DFT results

Ti3Hf2C2N3 [R-3m], neutral H interstitial, 40-atom cell, from the pure elements | DFT-PBEsol | formation energy E_f 1.4 eV
Ba2Bi2Se5 [P-3m1], neutral vacant Se site (next to 3 Bi), 36-atom cell, from the pure elements | PET-OMat-S+D3(BJ) (machine-learned potential) | formation energy E_f 2.1 eV
Ti2PdSi2 [C2/m], neutral vacant Ti site (site 1 of 2), 30-atom cell, from the pure elements | DFT-HSE06 (remark: doubtful: it includes the strain energy of another functional's geometry) | formation energy E_f 2.8 eV
Ca3Cu2Zn2P4 [P-3m1], neutral Zn on the Ca site (next to 6 Cu and 6 P), 33-atom cell, from the pure elements | DFT-HSE06 (remark: doubtful: it includes the strain energy of another functional's geometry) | formation energy E_f 3.3 eV
ZnIn2SnO6 [R3], neutral Zn-on-In antisite (site 1 of 2), 40-atom cell, from the pure elements | r²SCAN+D3(BJ)-ATM | formation energy E_f 2.8 eV
Hg2ZnSeTe2 [P3m1], neutral vacant Hg site (next to 1 Se and 3 Te), 24-atom cell, from the pure elements | DFT-PBEsol (remark: doubtful) | formation energy E_f 1.1 eV
Zr4RhGa [I422], neutral vacant Rh site, 24-atom cell, from the pure elements | DFT-r2SCAN | formation energy E_f 2.6 eV
Pb3SnS4 [P-1], neutral vacant S site (next to 4 Pb and 2 Sn), 32-atom cell, from the pure elements | DFT-PBEsol (remark: doubtful) | formation energy E_f 1.9 eV
NpAl3 [Pm-3m], neutral vacant Al site, 32-atom cell, Al-rich | DFT-PBEsol (remark: not the ground state) | formation energy E_f 2.2 eV
Ni6AgS8 [R-3], neutral S interstitial, 30-atom cell, from the pure elements | SOGGA (remark: doubtful: it includes the strain energy of another functional's geometry) | formation energy E_f 0.8 eV
Ti6FeIn2 [P-62m], neutral vacant Ti site (13-fold site), 27-atom cell, from the pure elements | DFT-PBEsol | formation energy E_f 2.0 eV
CoNi3Cu4 [P4mm], neutral Cu on the Co site, 32-atom cell, from the pure elements | r²SCAN+rVV10 (remark: doubtful: it includes the strain energy of another functional's geometry) | formation energy E_f 0.0 eV
W2S3Te [P2/m], neutral Te on the W site (next to 5 S and 1 Te), 24-atom cell, from the pure elements | rVV10 | formation energy E_f 5.2 eV
Ca3Mg4La [P4/mmm], neutral vacant Ca site (site 1 of 2), 32-atom cell, from the pure elements | DFT-r2SCAN | formation energy E_f 1.5 eV
TaIrCu4 [F-43m], neutral Ta vacancy, 24-atom cell, from the pure elements | DFT-PBEsol | formation energy E_f 4.0 eV
LaYFe2CGe2 [Cm], neutral vacant Ge site (site 1 of 2), 28-atom cell, from the pure elements | DFT-r2SCAN (remark: doubtful) | formation energy E_f 1.2 eV